Relaxed structures from a DFT study of interstitial Li at the As core of the Lomer edge dislocation in GaAs (F-43m)

They can include metastable forms and reference structures, such as a clean host or a free molecule. Learned potentials proposed many of the starting structures, and made any amorphous part.

The defect in the dipole's cell (As280Ga280Li, charge -2, net moment 1 μB), relaxed in r2SCAN:
561
Lattice="19.9079 -20.1493 -2.0116 19.9108 20.1493 1.9971 0 0 16.0337" pbc="T T T"
Ga 30.605 -1.574 -0.107
Ga 19.979 -17.996 0
As 22.066 -16.559 -0.003
As 18.121 -16.478 -0.002
Ga 24.435 -12.286 -0.006
Ga 16.544 -12.152 -0.003
Ga 20.45 -12.244 -0.004
Ga 12.629 -11.995 -0.004
As 26.506 -10.893 -0.006
As 18.53 -10.762 -0.004
As 22.458 -10.81 -0.005
As 10.614 -10.687 -0.003
As 14.634 -10.691 -0.004
Ga 8.633 -6.685 0
Ga 12.595 -6.685 -0.002
Ga 16.494 -6.574 -0.003
Ga 20.362 -6.481 -0.003
Ga 24.374 -6.474 -0.002
Ga 28.443 -6.425 0.01
Ga 32.593 -6.416 0.008
As 10.614 -5.37 -0.001
As 6.73 -5.232 0
As 14.499 -5.233 -0.002
As 18.345 -5.043 -0.004
As 22.304 -5.031 -0.005
As 26.335 -4.98 -0.009
As 30.511 -4.957 -0.028
As 34.707 -4.978 -0.009
Ga 9.4 -1.243 0
Ga 11.831 -1.247 0
Ga 5.569 -0.824 0.003
Ga 15.662 -0.824 -0.002
Ga 1.571 -0.74 0.005
Ga 19.663 -0.741 -0.002
Ga 23.679 -0.699 -0.002
Ga 37.382 -0.698 -0.006
Ga 27.666 -0.621 -0.008
Ga 33.44 -0.601 0.002
As 19.587 -19.395 2.001
Ga 18.316 -15.078 2.008
Ga 22.273 -15.136 2.002
As 20.347 -13.66 2.003
As 24.355 -13.735 2.002
As 16.476 -13.527 2.002
Ga 18.528 -9.368 2.001
Ga 22.458 -9.364 2.001
Ga 26.494 -9.409 2.003
Ga 30.523 -9.403 1.997
Ga 10.614 -9.345 2.002
Ga 14.623 -9.345 2.001
As 8.607 -8.027 2.003
As 12.621 -8.027 2.002
As 16.573 -7.944 2.001
As 20.464 -7.906 2
As 24.46 -7.932 2.003
As 28.487 -7.91 2.011
Ga 10.615 -4.037 2.003
Ga 6.848 -3.87 2.004
Ga 14.384 -3.872 2.003
Ga 18.148 -3.63 2.001
Ga 22.11 -3.599 2.001
Ga 26.185 -3.537 2.008
Ga 34.862 -3.531 2.006
As 8.793 -2.518 2.004
As 12.439 -2.521 2.004
As 5.131 -2.216 2.006
As 16.1 -2.216 2.002
As 20.028 -2.147 2.001
As 24.026 -2.114 2
As 37.026 -2.111 1.995
As 28.158 -2.026 2.015
As 32.893 -2.018 2.011
Ga 8.194 1.911 2.007
Ga 13.037 1.911 2.003
Ga 4.074 2.102 2.009
Ga 17.159 2.102 2.002
Ga 21.164 2.152 2.002
Ga 25.072 2.239 2.007
Ga 35.99 2.251 2.012
Ga 28.789 2.652 2.016
Ga 32.263 2.651 2.013
As 10.616 3.109 2.006
As 6.254 3.47 2.007
As 14.977 3.469 2.004
As 19.076 3.589 2.002
As 23.027 3.663 1.999
As 26.766 3.918 1.996
As 34.285 3.92 1.995
As 30.526 4.25 1.989
Ga 8.602 7.719 2.005
Ga 12.63 7.72 2.004
Ga 16.704 7.863 2.002
Ga 20.691 7.904 2
Ga 24.595 7.997 1.997
Ga 28.511 8.154 1.995
As 10.615 9.238 2.006
As 14.632 9.257 2.004
As 18.682 9.339 2.002
As 22.61 9.388 1.998
As 26.504 9.458 1.996
Ga 24.646 13.577 1.998
Ga 16.762 13.677 2.007
Ga 20.776 13.669 2.002
As 18.833 15.12 2.001
As 22.793 15.107 1.999
Ga 30.476 -3.586 2.067
Ga 19.97 -17.997 4.006
As 22.061 -16.561 4.004
As 18.1 -16.495 4.006
Ga 24.439 -12.282 4.008
Ga 16.544 -12.151 4.006
Ga 20.453 -12.24 4.007
Ga 12.628 -11.995 4.005
As 26.51 -10.888 4.013
As 18.53 -10.761 4.006
As 22.461 -10.807 4.006
As 10.613 -10.687 4.006
As 14.634 -10.691 4.005
Ga 8.633 -6.685 4.008
Ga 12.596 -6.685 4.006
Ga 16.495 -6.573 4.005
Ga 20.367 -6.479 4.003
Ga 24.393 -6.46 4.005
Ga 28.522 -6.374 3.99
Ga 32.521 -6.37 3.985
As 10.614 -5.37 4.007
As 6.729 -5.232 4.008
As 14.5 -5.234 4.006
As 18.347 -5.043 4.005
As 22.31 -5.03 4.005
As 26.36 -4.977 4.016
As 34.685 -4.974 4.014
Ga 9.4 -1.243 4.008
Ga 11.831 -1.246 4.008
Ga 5.567 -0.824 4.011
Ga 15.663 -0.824 4.006
Ga 1.565 -0.739 4.011
Ga 19.666 -0.74 4.005
Ga 23.691 -0.695 4.006
Ga 37.36 -0.693 4.001
Ga 27.707 -0.618 4.035
Ga 33.35 -0.614 4.028
As 7.759 0.53 4.01
As 13.47 0.529 4.007
As 3.698 0.699 4.012
As 17.533 0.698 4.005
As 21.553 0.752 4.004
As 25.556 0.854 3.991
As 35.5 0.861 3.989
As 29.275 1.3 4.002
As 31.779 1.302 4.002
Ga 10.616 4.639 4.01
Ga 6.412 4.914 4.012
Ga 14.82 4.913 4.008
Ga 18.868 5.012 4.007
Ga 22.828 5.067 4.008
Ga 26.678 5.289 4.003
Ga 34.372 5.29 4.001
Ga 30.526 5.551 3.997
As 8.585 6.217 4.012
As 12.647 6.217 4.011
As 16.785 6.414 4.009
As 20.795 6.486 4.006
As 24.663 6.621 4.002
As 28.517 6.819 3.998
As 32.532 6.821 3.997
Ga 14.643 10.743 4.011
Ga 18.68 10.786 4.008
Ga 22.611 10.782 4.003
Ga 26.515 10.804 4.001
As 12.647 12.243 4.019
As 16.678 12.218 4.012
As 20.674 12.243 4.005
As 24.566 12.207 4.002
Ga 22.993 16.52 4.004
Ga 19.032 16.552 4.008
As 21.114 18.004 4.005
As 30.519 -4.884 4.128
As 19.582 -19.397 6.009
Ga 18.312 -15.082 6.006
Ga 22.271 -15.138 6.008
As 20.344 -13.663 6.007
As 24.354 -13.737 6.009
As 16.474 -13.529 6.009
Ga 18.532 -9.366 6.009
Ga 22.466 -9.359 6.008
Ga 26.518 -9.38 6.011
Ga 30.524 -9.379 6.009
Ga 10.614 -9.344 6.01
Ga 14.624 -9.344 6.009
As 8.606 -8.027 6.012
As 12.622 -8.027 6.01
As 16.575 -7.943 6.01
As 20.469 -7.904 6.008
As 24.468 -7.925 6.008
As 28.51 -7.866 6.017
Ga 10.615 -4.037 6.012
Ga 6.85 -3.87 6.013
Ga 14.382 -3.872 6.011
Ga 18.142 -3.629 6.009
Ga 22.094 -3.594 6.007
Ga 26.181 -3.475 6.006
Ga 34.868 -3.473 6.004
Li 30.528 -3.135 6.01
As 8.794 -2.518 6.012
As 12.437 -2.521 6.012
As 5.134 -2.216 6.015
As 16.096 -2.216 6.01
As 20.017 -2.146 6.009
As 23.998 -2.115 6.007
As 37.05 -2.113 6.002
As 28.101 -1.977 6
As 32.951 -1.971 5.996
Ga 8.192 1.912 6.015
Ga 13.038 1.911 6.012
Ga 4.07 2.102 6.017
Ga 17.161 2.102 6.01
Ga 21.17 2.151 6.009
Ga 25.095 2.22 6.009
Ga 35.958 2.223 6.006
Ga 28.797 2.648 6.005
Ga 32.254 2.649 6.004
As 10.615 3.11 6.014
As 6.252 3.47 6.016
As 14.978 3.469 6.013
As 19.078 3.588 6.01
As 23.041 3.652 6.008
As 26.773 3.915 6.004
As 34.278 3.916 6.002
As 30.525 4.256 6.001
Ga 8.605 7.727 6.017
Ga 12.627 7.727 6.015
Ga 16.7 7.868 6.015
Ga 20.687 7.908 6.01
Ga 24.594 7.998 6.007
Ga 28.511 8.153 6.003
As 10.616 9.247 6.02
As 14.629 9.263 6.021
As 18.679 9.341 6.012
As 22.609 9.389 6.007
As 26.505 9.458 6.005
Ga 24.645 13.577 6.006
Ga 16.745 13.692 6.013
Ga 20.772 13.671 6.008
As 18.829 15.121 6.011
As 22.792 15.106 6.008
As 30.524 -4.849 7.925
Ga 19.973 -17.997 8.011
As 22.063 -16.561 8.012
As 18.109 -16.487 8.012
Ga 24.441 -12.28 8.011
Ga 16.545 -12.151 8.011
Ga 20.452 -12.242 8.011
Ga 12.628 -11.994 8.012
As 26.511 -10.884 8.01
As 18.531 -10.761 8.012
As 22.46 -10.809 8.01
As 10.614 -10.686 8.014
As 14.635 -10.69 8.013
Ga 8.633 -6.684 8.016
Ga 12.596 -6.684 8.014
Ga 16.496 -6.573 8.014
Ga 20.368 -6.478 8.012
Ga 24.398 -6.455 8.009
Ga 28.538 -6.351 8.037
Ga 32.511 -6.35 8.036
As 10.614 -5.37 8.016
As 6.729 -5.232 8.017
As 14.501 -5.233 8.015
As 18.349 -5.043 8.012
As 22.313 -5.029 8.01
As 26.366 -4.972 7.997
As 34.682 -4.97 7.996
Ga 9.399 -1.243 8.016
Ga 11.831 -1.246 8.016
Ga 5.565 -0.824 8.019
Ga 15.664 -0.824 8.014
Ga 1.561 -0.739 8.021
Ga 19.669 -0.74 8.014
Ga 23.697 -0.695 8.009
Ga 37.352 -0.694 8.004
Ga 27.721 -0.626 7.975
Ga 33.329 -0.625 7.976
As 7.758 0.529 8.019
As 13.47 0.529 8.016
As 3.696 0.698 8.021
As 17.534 0.698 8.014
As 21.556 0.752 8.013
As 25.564 0.85 8.021
As 35.486 0.853 8.017
As 29.274 1.303 8.006
As 31.777 1.305 8.005
Ga 10.616 4.64 8.019
Ga 6.413 4.915 8.02
Ga 14.818 4.915 8.016
Ga 18.869 5.012 8.014
Ga 22.828 5.066 8.009
Ga 26.679 5.287 8.008
Ga 34.37 5.288 8.006
Ga 30.524 5.553 8.006
As 8.586 6.218 8.02
As 12.646 6.218 8.019
As 16.785 6.412 8.017
As 20.795 6.485 8.012
As 24.664 6.62 8.009
As 28.516 6.821 8.008
As 32.532 6.821 8.006
Ga 14.622 10.772 8.02
Ga 18.674 10.79 8.015
Ga 22.608 10.785 8.011
Ga 26.515 10.804 8.009
As 16.671 12.225 8.017
As 20.67 12.246 8.013
As 24.565 12.207 8.01
As 12.628 12.287 8.026
Ga 22.999 16.521 8.012
Ga 19.047 16.557 8.014
As 21.124 18.005 8.013
As 19.583 -19.397 10.014
Ga 18.315 -15.079 10.014
Ga 22.271 -15.137 10.015
As 20.346 -13.661 10.016
As 24.354 -13.736 10.015
As 16.476 -13.527 10.016
Ga 18.529 -9.368 10.016
Ga 22.46 -9.363 10.013
Ga 26.502 -9.398 10.018
Ga 30.524 -9.392 10.022
Ga 10.614 -9.344 10.019
Ga 14.624 -9.345 10.017
As 8.606 -8.027 10.02
As 12.621 -8.027 10.018
As 16.574 -7.943 10.017
As 20.466 -7.906 10.015
As 24.462 -7.93 10.01
As 28.495 -7.892 10.015
Ga 10.615 -4.037 10.02
Ga 6.846 -3.87 10.021
Ga 14.385 -3.871 10.019
Ga 18.152 -3.629 10.016
Ga 22.121 -3.596 10.013
Ga 26.22 -3.523 9.999
Ga 30.524 -3.472 9.962
Ga 34.827 -3.521 9.999
As 8.792 -2.518 10.02
As 12.439 -2.521 10.02
As 5.127 -2.217 10.023
As 16.102 -2.217 10.018
As 20.034 -2.148 10.016
As 24.041 -2.116 10.012
As 37.007 -2.115 10.007
As 28.198 -2.02 9.991
As 32.85 -2.016 9.996
Ga 8.193 1.911 10.023
Ga 13.037 1.911 10.02
Ga 4.072 2.102 10.024
Ga 17.159 2.102 10.017
Ga 21.166 2.152 10.014
Ga 25.078 2.232 10.009
Ga 35.974 2.235 10.005
Ga 28.793 2.649 10.003
Ga 32.257 2.651 10.001
As 10.615 3.11 10.022
As 6.253 3.47 10.023
As 14.977 3.469 10.02
As 19.076 3.588 10.018
As 23.031 3.66 10.015
As 26.769 3.915 10.012
As 34.281 3.916 10.009
As 30.524 4.255 10.01
Ga 8.606 7.729 10.024
Ga 12.627 7.729 10.023
Ga 16.699 7.87 10.019
Ga 20.689 7.906 10.016
Ga 24.594 7.998 10.012
Ga 28.51 8.154 10.011
As 10.616 9.251 10.023
As 14.627 9.268 10.02
As 18.679 9.341 10.018
As 22.608 9.389 10.014
As 26.504 9.459 10.013
Ga 24.645 13.578 10.014
Ga 16.742 13.696 10.018
Ga 20.771 13.672 10.018
As 18.827 15.121 10.016
As 22.791 15.107 10.016
Ga 19.972 -17.998 12.017
As 22.061 -16.561 12.019
As 18.106 -16.491 12.017
Ga 24.436 -12.286 12.021
Ga 16.544 -12.151 12.021
Ga 20.452 -12.242 12.02
Ga 12.629 -11.994 12.021
As 26.507 -10.892 12.02
As 18.53 -10.761 12.021
As 22.459 -10.809 12.018
As 10.614 -10.686 12.023
As 14.634 -10.69 12.022
Ga 8.633 -6.685 12.024
Ga 12.595 -6.685 12.022
Ga 16.494 -6.573 12.021
Ga 20.363 -6.481 12.018
Ga 24.377 -6.472 12.013
Ga 28.461 -6.394 12.015
Ga 32.582 -6.388 12.019
As 10.614 -5.37 12.024
As 6.729 -5.232 12.025
As 14.5 -5.233 12.023
As 18.346 -5.043 12.021
As 22.306 -5.03 12.019
As 26.339 -4.976 12.015
As 34.704 -4.97 12.018
As 30.517 -4.891 12.018
Ga 9.399 -1.243 12.024
Ga 11.831 -1.246 12.024
Ga 5.565 -0.824 12.026
Ga 15.663 -0.824 12.021
Ga 1.562 -0.74 12.025
Ga 19.668 -0.74 12.018
Ga 23.694 -0.696 12.01
Ga 37.355 -0.695 12.006
Ga 27.731 -0.625 11.984
Ga 33.319 -0.618 11.991
As 7.758 0.529 12.026
As 13.47 0.528 12.023
As 3.696 0.698 12.027
As 17.534 0.698 12.02
As 21.556 0.751 12.017
As 25.566 0.845 12.002
As 35.487 0.85 11.997
As 29.274 1.305 12.01
As 31.776 1.308 12.008
Ga 10.616 4.639 12.026
Ga 6.412 4.914 12.027
Ga 14.82 4.913 12.024
Ga 18.869 5.012 12.021
Ga 22.828 5.066 12.019
Ga 26.677 5.291 12.011
Ga 34.372 5.292 12.009
Ga 30.525 5.554 12.012
As 8.585 6.217 12.026
As 12.647 6.217 12.025
As 16.785 6.414 12.023
As 20.795 6.486 12.021
As 24.662 6.622 12.017
As 28.517 6.822 12.016
As 32.533 6.822 12.015
Ga 14.636 10.754 12.029
Ga 18.678 10.788 12.021
Ga 22.61 10.783 12.019
Ga 26.515 10.805 12.017
As 16.676 12.222 12.02
As 20.673 12.244 12.02
As 24.566 12.207 12.018
As 12.642 12.261 12.029
Ga 22.988 16.521 12.02
Ga 19.019 16.554 12.019
As 21.106 18.002 12.02
As 19.595 -19.393 14.027
Ga 18.313 -15.079 14.021
Ga 22.27 -15.14 14.024
As 20.345 -13.663 14.023
As 24.352 -13.74 14.024
As 16.475 -13.528 14.025
Ga 18.529 -9.367 14.025
Ga 22.458 -9.365 14.024
Ga 26.496 -9.403 14.023
Ga 10.614 -9.344 14.027
Ga 14.624 -9.344 14.026
As 8.606 -8.027 14.029
As 12.621 -8.027 14.027
As 16.574 -7.942 14.026
As 20.466 -7.905 14.024
As 24.46 -7.931 14.022
As 28.499 -7.892 14.021
Ga 10.615 -4.037 14.028
Ga 6.851 -3.87 14.029
Ga 14.38 -3.872 14.027
Ga 18.137 -3.63 14.025
Ga 22.079 -3.6 14.023
Ga 26.113 -3.522 14.018
Ga 34.926 -3.515 14.024
Ga 30.476 -3.389 14.002
As 8.794 -2.518 14.028
As 12.437 -2.521 14.029
As 5.136 -2.215 14.031
As 16.093 -2.215 14.026
As 20.01 -2.144 14.025
As 23.978 -2.111 14.022
As 37.068 -2.108 14.018
As 28.037 -1.998 13.995
As 33.011 -1.976 14.012
Ga 8.192 1.911 14.03
Ga 13.039 1.91 14.027
Ga 4.071 2.101 14.031
Ga 17.162 2.101 14.025
Ga 21.17 2.15 14.022
Ga 25.094 2.222 14.008
Ga 35.965 2.231 13.998
Ga 28.789 2.655 14.002
Ga 32.262 2.654 14.003
As 10.616 3.109 14.029
As 6.252 3.469 14.03
As 14.979 3.468 14.027
As 19.08 3.587 14.025
As 23.04 3.652 14.021
As 26.767 3.92 14.017
As 34.283 3.921 14.015
As 30.526 4.253 14.018
Ga 8.603 7.721 14.032
Ga 12.629 7.721 14.031
Ga 16.703 7.864 14.029
Ga 20.689 7.907 14.024
Ga 24.595 7.998 14.022
Ga 28.511 8.155 14.02
As 10.616 9.24 14.031
As 14.632 9.258 14.03
As 18.68 9.34 14.026
As 22.609 9.389 14.023
As 26.504 9.459 14.022
Ga 24.646 13.577 14.022
Ga 16.759 13.682 14.025
Ga 20.775 13.67 14.024
As 18.832 15.121 14.025
As 22.792 15.107 14.024
As 7.76 0.53 16.036
As 13.47 0.529 16.032
As 3.7 0.699 16.038
As 17.532 0.698 16.031
As 21.55 0.754 16.03
As 25.538 0.86 16.034
As 35.542 0.882 16.034
As 29.26 1.323 16.021
As 31.794 1.318 16.02
Ga 10.616 4.636 16.034
Ga 6.411 4.911 16.035
Ga 14.821 4.911 16.032
Ga 18.871 5.009 16.03
Ga 22.83 5.066 16.025
Ga 26.679 5.289 16.025
Ga 34.372 5.289 16.023
Ga 30.525 5.553 16.022
As 8.584 6.213 16.035
As 12.648 6.213 16.034
As 16.788 6.409 16.032
As 20.797 6.485 16.027
As 24.665 6.621 16.026
As 28.517 6.82 16.024
As 32.533 6.821 16.022
Ga 10.615 10.744 16.036
Ga 14.642 10.749 16.033
Ga 18.681 10.784 16.031
Ga 22.61 10.783 16.028
Ga 26.515 10.805 16.026
As 16.678 12.22 16.032
As 20.672 12.245 16.029
As 24.565 12.208 16.027
As 12.636 12.26 16.034
Ga 23.002 16.52 16.029
Ga 19.059 16.551 16.03
As 21.129 18.006 16.029
